| Formula | Space group | System | Method | Remark | Result |
|---|---|---|---|---|---|
| Ti5Sn3 | P6_3/mcm | - | PBEsol | - | average DOS within approximately ±0.4 eV of the Fermi level 0.931 states/eV per atom |
| infinite-layer SrCuO2 | - | La_Sr, 1 of 8 replaced | HISS | - | average DOS within approximately ±0.4 eV of the Fermi level 0.125 states/eV per atom |
| MnCoGe | P6_3/mmc | Rh_Co, 1 of 12 replaced | HSE06 | - | average DOS within approximately ±0.4 eV of the Fermi level 0.252 states/eV per atom; spin polarization ratio near the Fermi energy -4.31 %; total magnetization of the cell 53.49 μB; maximum local spin moment 3.809 μB |
| ZrAgAl | P31m | neutral Zr-on-Al antisite, 27-atom cell | PBEsol | - | average DOS within approximately ±0.4 eV of the Fermi level 0.742 states/eV per atom |
| Zr2TiNbN4 | P4mm | O_N (next to 4 Nb, 1 Ti and 1 Zr), 1 of 16 replaced | HSE06 | - | average DOS within approximately ±0.4 eV of the Fermi level 0.305 states/eV per atom |
| SnGe3Si | Imm2 | Si_Ge (q = 0) (site 3 of 6), 30-atom supercell | r2SCAN | - | average DOS within approximately ±0.4 eV of the Fermi level 0.033 states/eV per atom |
| SrFe2In3 | Cmcm | Ru_Fe, 1 of 8 replaced | WC | not the ground state | average DOS within approximately ±0.4 eV of the Fermi level 0.858 states/eV per atom; spin polarization ratio near the Fermi energy -46.16 %; total magnetization of the cell 17.11 μB; maximum local spin moment 2.607 μB |
| PdSn5 | Fmmm | Au_Pd, 1 of 4 replaced | PBEsol | - | average DOS within approximately ±0.4 eV of the Fermi level 0.438 states/eV per atom |
| Ru2Zn11In | Pmma | middle pair | PBEsol | - | average DOS within approximately ±0.4 eV of the Fermi level 0.375 states/eV per atom; pair binding energy (negative = bound) -0.092 eV |
| L21 MnCo2Si | - | Zr_Co, 1 of 16 replaced | HSE06 | - | average DOS within approximately ±0.4 eV of the Fermi level 0.277 states/eV per atom; spin polarization ratio near the Fermi energy 6.29 %; total magnetization of the cell 43.75 μB; maximum local spin moment 3.625 μB |
| Y3Ag2Al7 | R-3m | - | rev-vdW-DF2 | - | average DOS within approximately ±0.4 eV of the Fermi level 0.370 states/eV per atom |
| AgAu5Zn3Ga6 | C2/m | large pair separation | HSE06 | - | average DOS within approximately ±0.4 eV of the Fermi level 0.315 states/eV per atom |
| HfZrInAl | P4mm | Cd_In, 1 of 8 replaced | HSE06 | - | average DOS within approximately ±0.4 eV of the Fermi level 0.533 states/eV per atom |
| Mg5Zn | P4/mmm | - | HSE06 | - | average DOS within approximately ±0.4 eV of the Fermi level 0.347 states/eV per atom |
| Hf6TiC7 | R-3m | neutral C interstitial, 42-atom cell | PBEsol | doubtful: it relaxed to a cell whose proportions differ from the given one's by over 8% | average DOS within approximately ±0.4 eV of the Fermi level 0.176 states/eV per atom |
| YCuAl2 | C2/m | V_Cu (q = 0) (site 2 of 2), 36-atom supercell | PBEsol | - | average DOS within approximately ±0.4 eV of the Fermi level 0.560 states/eV per atom |
| ZrRh6Ge4 | P-6m2 | - | PBEsol | - | average DOS within approximately ±0.4 eV of the Fermi level 0.471 states/eV per atom; G_Hill 80.50 GPa; modulus of elasticity (Hill average) 214.9 GPa; elastic modulus C11 319.4 GPa; elastic modulus C12 155.7 GPa; elastic modulus C13 178.1 GPa |
| Pt2Si | I4/mmm | Mn substituting for Si, 1 in 8 | PBEsol | doubtful: the cell's symmetry or starting geometry may have kept it from a lower structure | average DOS within approximately ±0.4 eV of the Fermi level 0.369 states/eV per atom |
| NiAu2In | P4/mmm | In_Ni (q = 0), 32-atom supercell | r2SCAN+rVV10 | - | average DOS within approximately ±0.4 eV of the Fermi level 0.456 states/eV per atom |
| PtNi3GeSi3 | R3 | Pd_Pt, 1 of 4 replaced | PBEsol | - | average DOS within approximately ±0.4 eV of the Fermi level 0.403 states/eV per atom |
| Fe2Pt9Ag | P4/mmm | - | r2SCAN | - | average DOS within approximately ±0.4 eV of the Fermi level 0.728 states/eV per atom; spin polarization ratio near the Fermi energy -10.19 %; maximum local spin moment 3.574 μB |
| AuCu3In | C2/c | Pb_In, 1 of 6 replaced | HSE06 | - | average DOS within approximately ±0.4 eV of the Fermi level 0.225 states/eV per atom |
| ZrTi2AgN | P4/mmm | V_Ti (q = 0), 30-atom supercell | HSE06 | - | average DOS within approximately ±0.4 eV of the Fermi level 0.526 states/eV per atom |
| HfZr2Se2Te4 | P1 | Sb_Te (site 1 of 4), 1 of 16 replaced | r2SCAN | - | average DOS within approximately ±0.4 eV of the Fermi level 0.196 states/eV per atom |
| Pd2InSb | P-6m2 | Ga_Sb, 1 of 8 replaced | rMS-RPBEl | - | average DOS within approximately ±0.4 eV of the Fermi level 0.448 states/eV per atom |
| Pt2Se3Te | C2/m | - | r2SCAN | - | average DOS within approximately ±0.4 eV of the Fermi level 0.278 states/eV per atom |
| Sc2Ir3Rh3B4 | P2/m | Pt_Ir (site 1 of 2), 1 of 6 replaced | BEEF-vdW | - | average DOS within approximately ±0.4 eV of the Fermi level 0.414 states/eV per atom |
| Ca2Ir3AuGe4 | P-4m2 | Au_Ge (q = 0) (site 2 of 3), 30-atom supercell | HSEsol | doubtful: the average over energy may be far from the value at the Fermi level itself, and can even change the other way | average DOS within approximately ±0.4 eV of the Fermi level 0.472 states/eV per atom |
| Sc4AsS2 | Cmcm | - | r2SCAN | - | average DOS within approximately ±0.4 eV of the Fermi level 0.553 states/eV per atom |
| LaRh6Si3Sb | P-6m2 | Pb_Si, 1 of 9 replaced | PBEsol | - | average DOS within approximately ±0.4 eV of the Fermi level 0.426 states/eV per atom |
| Ti2Pt2Se7Te | Pm | Ga_Pt (next to 5 Se and 1 Te), 1 of 4 replaced | r2SCAN | - | average DOS within approximately ±0.4 eV of the Fermi level 0.413 states/eV per atom |
| Hf3Cu2Zn3 | P-62m | - | HSE06 | - | average DOS within approximately ±0.4 eV of the Fermi level 0.623 states/eV per atom |